Calculated properties

With r2SCAN+U+rVV10, we obtain for Tl3Mn2Cl2F5 [I4/mmm] a Mn spin moment magnitude (with SOC) of 4.20 μ_B. With r2SCAN meta-GGA, we obtain for the Hf-V-Ir-Al compound HfVIrAl [No. 216] a V spin moment magnitude (with SOC) of 2.42 μ_B and a net spin moment with SOC of 3.00 μB per formula unit. With r2SCAN meta-GGA, we obtain for PuGeF₆ [No. 225] a Pu spin moment magnitude (with SOC) of 3.40 μ_B. With r2SCAN+rVV10, we obtain for Cr₅KTe₆Se₂ [No. 12] a Te spin moment magnitude (with SOC) of 0.17 μ_B and a net spin moment with SOC of 15.14 μB per formula unit. With r2SCAN+rVV10, we obtain for the cesium lanthanum plutonium sulfide Cs₂LaPuS₄ [No. 10] a Pu spin moment magnitude (with SOC) of 4.57 μ_B and a net spin moment with SOC of 4.85 μB per formula unit. With r2SCAN+U, we obtain for TlNiPdF5 [Imma] a Ni spin moment magnitude (with SOC) of 1.74 μ_B. With r2SCAN+rVV10, we obtain for Cs2PuCl4F2 [C2/m] a Pu spin moment magnitude (with SOC) of 3.27 μ_B and a net spin moment with SOC of 3.84 μB per formula unit. With r2SCAN+U, we obtain for the bismuth iron protactinium oxide BiFePaO₅ [No. 15] a Fe spin moment magnitude (with SOC) of 3.27 μ_B. Calculations on the gallium neptunium tin bromide GaNpSn₂Br₈ [No. 10] with r2SCAN+rVV10 yield a Np spin moment magnitude (with SOC) of 3.62 μ_B. With r2SCAN meta-GGA, we obtain for Ta₂Y₂GeSi [No. 99] an Y spin moment magnitude (with SOC) of 0.21 μ_B and a net spin moment with SOC of 1.28 μB per formula unit. Calculations on UCeH₂Br₄ [No. 187] with r2SCAN+rVV10 yield a Ce spin moment magnitude (with SOC) of 0.92 μ_B and a U spin moment magnitude (with SOC) of 2.19 μ_B. With r2SCAN+U+rVV10, we obtain for NaNpVCl6 [P-31c] a Np spin moment magnitude (with SOC) of 3.55 μ_B and a V spin moment magnitude (with SOC) of 2.47 μ_B.